Simulation summary

According to mBJ, Ga₂SeTe₂ (No. 44) (remark: doubtful) has an effective mass of electrons of 0.35 m₀.

At the SCAN+rVV10 level, ZnAlGaSe₃Te (No. 1) (remark: doubtful: the cell isn't fully relaxed) shows an effective mass of electrons of 0.19 m₀.

At the rVV10 level, RbTaOI₄ (No. 5) (remark: doubtful) shows an effective mass of electrons of 1.24 m₀.

At the SCAN level, AlNbO4 (F-43m) shows an effective mass of electrons of 2.48 m₀.

At the r²SCAN level, SrBeSbH (No. 156) shows an effective mass of electrons of 0.48 m₀.

At the PBEsol level, Ca₂AlNbO₆ (No. 225) shows an effective mass of electrons of 0.79 m₀.

At the HISS+SOC level, K₂ZnPbO₄ (No. 10) shows an effective mass of electrons of 0.38 m₀.

At the HSE12+SOC level, SrCa₅Te₆ (No. 12) (remark: doubtful) shows an effective mass of electrons of 0.34 m₀.

According to PBEsol, ZnMoN₂ (No. 194) (remark: doubtful: the gap is so narrow that the bands may be inverted) has an effective mass of electrons of 0.50 m₀.

At the WC level, MgVO2 (C2/m) (remark: doubtful: the gap is so narrow that the bands may be inverted) shows an effective mass of electrons of 1.13 m₀.

At the mBJ level, SrSnN₂ (No. 122) shows an effective mass of electrons of 0.34 m₀.

At the SOGGA level, CsMgBiBr₆ (No. 149) shows an effective mass of electrons of 0.93 m₀.